InGaZnO₄ in the amorphous state, O atom (bonded to 1 In, 1 Ga and 2 Zn; 3.36 Å from the defect) at an O vacancy (charge +2; the missing O was bonded to 1 In, 1 Ga and 1 Zn; nearest metals Ga at 2.1 Å, Zn at 2.1 Å, In at 2.5 Å, Ga at 3.0 Å and Zn at 3.4 Å)
functional: HSE06 on r²SCAN geometries
remark: such values missed their lab check; a learned potential made the glass
¹⁷O QCC (C_Q): -2.79 MHz